rhombohedral NiO in R-3m, #166, +3% (11-20) biaxial strain | MS2 (remark: doubtful) | hole mass (harmonic mean over directions): 0.787 m_e; vs experiment: unstrained NiO (rocksalt, Fm-3m): hole mass = 6 m_e
orthorhombic Zr2HfBa3O9 in Cmmm, #65, +0.5% (001) biaxial strain | PET-OMAD-S (machine-learned potential) | volume: 14.6 Å³/atom